First-principles data

r2SCAN meta-GGA run on HfC₂N₄ in Pbcn finished: shear modulus = 20 GPa, Young's modulus = 54 GPa
r2SCAN meta-GGA run on ThNiAl in P-62m finished: shear modulus = 50 GPa, Young's modulus = 130 GPa
r²SCAN+rVV10 run on AlI3Cl6 in C2/c finished: shear modulus = 5 GPa, Young's modulus = 13 GPa
r2SCAN meta-GGA run on Sn₂AgLi₂ in I4₁/amd finished: shear modulus = 23 GPa, Young's modulus = 60 GPa
r2SCAN meta-GGA run on Sn₇Be₁₆FeGe₈As₃₂ in P4̄ finished: shear modulus = 45 GPa, Young's modulus = 113 GPa
r2SCAN meta-GGA run on In₃Pd₂Mg in Fd3̄m finished: shear modulus = 21 GPa, Young's modulus = 57 GPa
r2SCAN meta-GGA run on ReMg₃₁C₄₈ in Cm finished: shear modulus = 69 GPa, Young's modulus = 175 GPa
r²SCAN+rVV10 run on RhCeSb in Pnma finished: shear modulus = 41 GPa, Young's modulus = 108 GPa